Computed values

With LAK on r2SCAN geometries, we obtain for Zn-doped AlP (F-43m, 3.8×10²⁰ cm⁻³, 1.56% of Al sites substituted) (periodic neutral impurities, r2SCAN lattice of the undoped host, spin-orbit coupling neglected) (remark: not checked against measurements) a number of mobile holes per impurity atom of 1.